Simulation summary

| Compound | Space group | Case | Theory | Result |
|---|---|---|---|---|
| tetragonal La2O2Te | I4/mmm | constrained to the Dy2O2Te lattice | PBE | average nearest-neighbor distance ⟨dNN⟩ 2.543 Å; mean La-site bond distance (CN = 4) 2.328 Å |
| orthorhombic LaAlO3 | Imma | (001) plane strained biaxially by -3%, remaining dimensions unchanged | PBEsol | average nearest-neighbor distance ⟨dNN⟩ 1.978 Å; minimum first-shell distance around La 2.462 Å; longest La bond length in the first coordination shell 2.907 Å |